Ga3 Ru4 Ti1 [I4/mmm] | DFT-r2SCAN | C11: 386 GPa | C12: 133 GPa | C13: 167 GPa | C33: 361 GPa | C44: 118 GPa | C66: 87.4 GPa
Ga1 Y2 Zn1 [Fm3̄m] | DFT-r2SCAN | C11: 108 GPa | C12: 50.4 GPa | C44: 59.7 GPa
C₄H₁₀N₃O₅P [P1̄] | r2SCAN+rVV10 | C24: 7.5 GPa | C25: -0.2 GPa | C26: 2.2 GPa | C34: 8.4 GPa | C35: -0.9 GPa | C36: 0.2 GPa
Ag1 B1 Se2 [C2/m] | r2SCAN+rVV10 | C11: 38.3 GPa | C12: 19.2 GPa | C13: 8.7 GPa | C22: 33.9 GPa | C23: 13.8 GPa | C33: 27.9 GPa
CaYAgTe3 [Pnma] | r2SCAN+rVV10 | C44: 22.8 GPa | C55: 9.6 GPa | C66: 25.9 GPa
Ti4SnGeC2 [P-6m2] | DFT-r2SCAN | C11: 295 GPa | C12: 85.6 GPa | C13: 86.1 GPa | C33: 298 GPa | C44: 114 GPa
Ga1 In1 Sn4 [Immm] | DFT-r2SCAN (remark: elastically unstable) | C11: 64.3 GPa | C12: 21.5 GPa | C13: 53.0 GPa | C22: 96.1 GPa | C23: 32.9 GPa | C33: 65.1 GPa
RhSnF6 [P-1] | DFT-r2SCAN | C44: 31.2 GPa | C55: 40.9 GPa | C66: 22.4 GPa | C14: 16.9 GPa | C15: -6.0 GPa | C16: 3.9 GPa
CaYGa [Pnma] | DFT-r2SCAN | C11: 23.7 GPa | C12: 31.5 GPa | C13: 32.8 GPa | C22: 88.8 GPa | C23: 39.3 GPa | C33: 81.2 GPa
Cu2 Ge4 Sc3 [C2/m] | DFT-r2SCAN | C46: 2.4 GPa
Cl6 H8 N2 Pd1 [P2₁/c] | r2SCAN+rVV10 | C11: 36.8 GPa | C12: 8.1 GPa | C13: 14.7 GPa | C22: 37.9 GPa | C23: 14.8 GPa | C33: 28.2 GPa
Hf1 Mn6 Sn6 [P6/mmm] | DFT-r2SCAN | C11: 130 GPa | C12: 30.8 GPa | C13: 28.0 GPa | C33: 163 GPa | C44: 47.7 GPa
Ag2 Al2 Zn1 [C2/c] | DFT-r2SCAN | C46: 5.4 GPa
VRh4Zn2In [P4/mmm] | DFT-r2SCAN | C11: 315 GPa | C12: 119 GPa | C13: 184 GPa | C33: 234 GPa | C44: 106 GPa | C66: 68.3 GPa
Fe1 Ta4 W3 [Pmmm] | DFT-r2SCAN | C11: 391 GPa | C12: 162 GPa | C13: 166 GPa | C22: 378 GPa | C23: 187 GPa | C33: 374 GPa
Cu2 Fe1 Pt1 [I4̄m2] | DFT-r2SCAN | C11: 235 GPa | C12: 160 GPa | C13: 168 GPa | C33: 242 GPa | C44: 93.3 GPa | C66: 87.4 GPa
K2 Nb5 O15 Y1 [Cmmm] | DFT-r2SCAN | C44: 55.0 GPa | C55: 74.2 GPa | C66: 82.2 GPa
B4 Bi2 Cu5 O14 [P1̄] | DFT-r2SCAN | C44: 66.0 GPa | C55: 24.5 GPa | C66: 29.1 GPa | C14: 1.2 GPa | C15: -5.8 GPa | C16: -6.8 GPa
NiMnSc2O6 [P21/c] | r2SCAN+U | C11: 338 GPa | C12: 157 GPa | C13: 123 GPa | C22: 423 GPa | C23: 151 GPa | C33: 248 GPa
O2 Sn1 Zn1 [C2/m] | DFT-r2SCAN | C46: 5.7 GPa
Ba3Rh2WO9 [P63/mmc] | DFT-r2SCAN | C11: 233 GPa | C12: 91.3 GPa | C13: 99.6 GPa | C33: 250 GPa | C44: 52.3 GPa
Ni1 Sc1 Zr2 [Cmcm] | DFT-r2SCAN | C44: 34.4 GPa | C55: 40.3 GPa | C66: 43.9 GPa
La1 Ni2 [I4₁/amd] | DFT-r2SCAN | C11: 123 GPa | C12: 59.7 GPa | C13: 82.2 GPa | C33: 144 GPa | C44: 18.5 GPa | C66: 21.5 GPa
orthorhombic Al₂W₃O₁₂ | DFT-r2SCAN | C11: 87.5 GPa | C12: 16.4 GPa | C13: 11.8 GPa | C22: 145 GPa | C23: 49.0 GPa | C33: 135 GPa
Gd3 O6 Sc1 [Cmc2₁] | DFT-r2SCAN | C44: 49.0 GPa | C55: 54.2 GPa | C66: 39.6 GPa
Co1 Ni2 Sn4 [R3̄m] | DFT-r2SCAN | C11: 150 GPa | C12: 66.3 GPa | C13: 79.1 GPa | C33: 174 GPa | C44: 63.3 GPa | C14: 0.8 GPa
Y4RhGa3 [Pmm2] | DFT-r2SCAN | C44: 28.6 GPa | C55: 34.5 GPa | C66: 56.3 GPa
K2MoH7 [C2/c] | DFT-r2SCAN | C46: -2.5 GPa
BaSrRh2In4 [Amm2] | DFT-r2SCAN | C11: 94.2 GPa | C12: 69.4 GPa | C13: 30.2 GPa | C22: 94.9 GPa | C23: 31.9 GPa | C33: 52.9 GPa
In1 Pd1 Pt1 Sc1 [F4̄3m] | DFT-r2SCAN | C11: 171 GPa | C12: 134 GPa | C44: 70.5 GPa
O6 Sb1 Sr3 [R3̄] | DFT-r2SCAN | C15: 3.6 GPa
Ba1 Cr1 N4 Th1 [P2₁/m] | DFT-r2SCAN | C46: -5.5 GPa